Computed values

BEEF-vdW run on tetragonal AlLi₂Ca₃ (space group No. 123) finished: E_f = -0.06 eV/atom
r²SCAN run on CsCl-type AlRu, biaxial ε∥ = +0.75%, (110) plane finished: density of states N(E) averaged over approximately EF ± 0.2 eV = 0.771 states/eV per atom, Fermi velocity averaged over the Fermi surface = 5.736 10⁵ m/s, strain energy = 1.985 meV atom⁻¹, direction-averaged in-plane stress σip (positive for tension) = 3.109 GPa